Cs3MnI5 (I4/mcm), neutral I interstitial, 36-atom cell | optPBE-vdW | net spin moment of the cell: 19 μB | largest spin moment on one atom: 4.257 μB
Mg5NiO6 (C2/m), neutral H interstitial, 36-atom cell | DFT (PBEsol) | net spin moment of the cell: 4.999 μB | largest spin moment on one atom: 1.520 μB
chalcopyrite AgInSe2 (I-42d), Mo substituting for In, 1 in 8 | DFT (r2SCAN) | net spin moment of the cell: 1.074 μB | largest spin moment on one atom: 0.907 μB
monoclinic InO₄V (C2/m, #12), Cu_In defect (site 1 of 2), 1 in 4 | r²SCAN+D3(BJ) | net spin moment of the cell: 2 μB | largest spin moment on one atom: 1.009 μB
Al₂AsBP₂ (P3m1, #156), Va_As (q = 0) defect, 54-atom cell | DFT (LDA) (remark: doubtful: the moment doesn't fit the electron count, so bands are partly filled on this k-mesh) | net spin moment of the cell: 0.544 μB | largest spin moment on one atom: 0.133 μB
Ba₂O₆ReZn (Fm-3m, #225), Va_O (q = 0) defect, 40-atom cell | DFT (r2SCAN) | net spin moment of the cell: 6 μB
Al₂B₂P₃Sb (R3m, #160), Va_P (q = 0) defect (site 3 of 3), 32-atom cell | TM | net spin moment of the cell: 1 μB | largest spin moment on one atom: 0.291 μB
CoH₆Rb₃ (Fm-3m, #225), Va_Rb (q = 0) defect (12-fold site), 40-atom cell | DFT (LDA) | net spin moment of the cell: 1 μB | largest spin moment on one atom: 0.276 μB
gamma-Ba₄O₉Ta₂ (P6₃/m, #176), Ir_Ta defect, 1 in 4 | DFT (PBEsol) | net spin moment of the cell: 2 μB | largest spin moment on one atom: 1.047 μB
CaLiSb (Pnma, #62), Ni_Li defect, 1 in 8 | DFT (r2SCAN) (remark: doubtful) | net spin moment of the cell: 1 μB
FePt3 (P4/mmm), Ni substituting for Pt (site 2 of 2), 1 in 24 | DFT (PBEsol) (remark: doubtful) | net spin moment of the cell: 0.341 μB
FH₄Na₅ (R-3m, #166), Va_Na (q = 0) defect (site 3 of 3), 30-atom cell | r²SCAN+D4 | net spin moment of the cell: 1 μB | largest spin moment on one atom: 0.143 μB
F₆GaNa₃ (R-3, #148), Zn_Ga defect, 1 in 4 | DFT (PBEsol) | net spin moment of the cell: 1 μB | largest spin moment on one atom: 0.265 μB
Br₇Mn₂Rb₃ (I4/mmm, #139), Va_Br (q = 0) defect (site 1 of 3), 24-atom cell | mTASK (remark: not the ground state; doubtful) | net spin moment of the cell: 21 μB
FrNa2SbS4 (I-42m), Si substituting for Sb, 1 in 4 | DFT (r2SCAN) | net spin moment of the cell: 1 μB | largest spin moment on one atom: 0.154 μB
O₄SnSr₂ (Cmce, #64), Cd_Sn defect, 1 in 4 | rVV10+U | net spin moment of the cell: 1.991 μB | largest spin moment on one atom: 0.246 μB